crystal, symmetry, system, method, remark, formation energy with Fermi level in mid gap [eV]
ZnC6H2O4N2·2H2O, P-1, "Cl on O's site, site 2i at 0.44 0.29 0.13, in equilibrium with the phases into which the crystal would decompose", r2SCAN+rVV10 with HSE06 band edges, further charges may be stable, 0.43
ZnTi(BO3)2, "P21/c, No. 14", "substitutional Co on the Zn site (Co_Zn), at the allowed chemical potentials that minimize its formation energy", r2SCAN with HSE06 band edges, "further charges may be stable; Its formation energy is below zero at every Fermi level, so either the crystal takes up this defect in bulk, or a competing phase that would limit it isn't listed", -0.18